Simulation summary

Q: What does GGA-PBEsol give for AlGaPN in #25?
A: The volume per atom is 15.1 Å^3/atom.